Computed values

1. MoPtO4 (I4_1md), fixed MnPtO4 cell: HSE (remark: doubtful) computed band-gap energy 0.7 eV
2. Ba5S4Se (C2/m): GGA-PBEsol computed band-gap energy 2.0 eV
3. Ti4CN2O (P2/m): r²SCAN computed band-gap energy 0.0 eV
4. NaGeAs (P3m1): DFT-LDA computed band-gap energy 0.1 eV
5. LiTiRhPb (F-43m), +1% uniaxial strain along [001], other dimensions held: HSE computed band-gap energy 1.4 eV
6. LaYSn2 (Amm2): HSE computed band-gap energy 0.0 eV
7. In7AlSb8 (F-43m): M06-HF computed band-gap energy 4.9 eV
8. Sc2InAl3Sb6 (Pm): optB88-vdW computed band-gap energy 0.0 eV
9. VGeP (P4/nmm), fixed TaGeP cell: PBEsol+DMFT computed band-gap energy 0.0 eV
10. PdF4 (I4_1md): MN12-SX computed band-gap energy 3.8 eV
11. SnZnSe2 (P6_3mc): HSE computed band-gap energy 1.1 eV
12. wurtzite AlP (P63mc), +1.6% biaxial strain in the (0001) plane: r²SCAN computed band-gap energy 2.2 eV; vs measured: unstrained AlP (F-43m): band gap 2.43 eV
13. ZrTiCl4F2 (I4/mmm): GGA-PBEsol computed band-gap energy 0.0 eV
14. Sr2GeO4 (I4/mmm), +1.5% (001) biaxial strain, out-of-plane dimension fixed: HSE computed band-gap energy 4.3 eV
15. La3Cd2Sn2 (Immm): AM05 computed band-gap energy 0.0 eV
16. tetragonal SiS2 (I-42d): GW (G0W0@HSE06) computed band-gap energy 4.9 eV